| Formula | Space group | System | Functional | Result | measured |
|---|---|---|---|---|---|
| Al$_{2}$C$_{3}$N$_{6}$(11-20) slab | R-3c | - | r2SCAN+rVV10 | surface energy 0.8 J/m^2 | - |
| olivine-type SnMg$_{2}$S$_{4}$ | - | - | HSE06 hybrid DFT | min[E$_{CB2}$(k) − E$_{CB1}$(k)] for k near the CBM (HSE06, up to 5 eV) 0.03 eV | - |
| ilmenite-type TiZnO$_{3}$ | R-3 | carriers: electrons | HSE06 hybrid DFT | min[E$_{CB2}$(k) − E$_{CB1}$(k)] for k near the CBM (HSE06, up to 5 eV) 0.09 eV | - |
| Cr$_{3}$AgO$_{8}$ | C2/m | - | Meep, on r2SCAN+U with the gap of HSE06 | wire-grid polarizer extinction ratio at 248 nm 32.8 dB; 248 nm transmittance as a wire-grid polarizer 45 % | - |
| SnIrMgLi | F-43m | - | r2SCAN meta-GGA | average volume per atom 16 Å^3/atom | - |
| CuY$_{2}$Ge$_{3}$(11-20) slab | P6/mmm | - | r2SCAN+rVV10 | surface energy 1.3 J/m^2 | - |
| Cu2BeSiTe4 | I-42m | - | r2SCAN meta-GGA | electronic part of the relative permittivity at the r²SCAN level 10.72 | - |
| BeCdSe$_{2}$ | Pna2$_{1}$ | - | r2SCANh | E$_{form}$ -0.9 eV per atom | - |
| Gd3AlO | P4/mbm | - | r2SCAN meta-GGA | computed VBM–CBM gap 0.0 eV | - |
| HgNaCl$_{3}$ | Pnma | - | r2SCAN+rVV10 | average volume per atom 26 Å^3/atom | - |
| defect chalcopyrite Al$_{2}$CdS$_{4}$ | I-4 | - | r2SCAN+rVV10 | computed VBM–CBM gap 3.4 eV | band gap = 4.2 eV (tetragonal, approximate) |
| ReTb$_{3}$B$_{7}$ | Cmcm | - | PBEsol with the coupling to phonons | Sommerfeld coefficient 17.55 mJ/(mol K²) | - |